Crystal  Space group  Case  Theory  Result
tetragonal BaAg2Sn2(100)  I4/mmm, #139  thickness t = 9.6 Å  DFT (PBEsol)  E_vac − E_F 3.80 eV
tetragonal V5W11  P4/mmm, #123  neutral W-on-vanadium antisite (site 2 of 3), 32-atom supercell  DFT (r2SCAN)  mean outward relaxation of the nearest neighbours around the defect 0.017 Å; maximum host-atom displacement 0.017 Å
Cu2SiS3  -  slab model of the (010) surface, about 11 Å thick, orientation given in the ordered crystal's axes, with tellurium in place of the outermost sulfur  WC  computed band gap 0.00 eV
Ag2Al2TeSe3  C2  -  DFT (r2SCAN)  m_h* (harmonic average over directions) 0.423 m_e; ΔE_mix vs. I-42d AgAlTe2 and I-42d AgAlSe2 10.18 meV per atom
Y5BSe4  I4/m  neutral Y vacancy (next to 2 B and 4 Se), 40-atom cell  OFR2  D(E) averaged from about 0.4 eV below to about 0.4 eV above E_F 0.305 states/eV per atom
Sc4HfRu  P4/mmm  (110) surface, 6.8 Å film  PET-OMAD-S (machine-learned potential)  γ_surf 1.37 J/m2
monoclinic NiC4N2H8O4  C2/m, #12  nanosheet, 2-layer slab  optPBE-vdW  magnetic moment 0.11 μB/atom
wolframite-type ScTaO4  P2/c, #13  Br substitutional on O (next to 2 Sc and 1 Ta), site fraction 1/16  DFT (PBEsol)  substitution energy E_sub 5.89 eV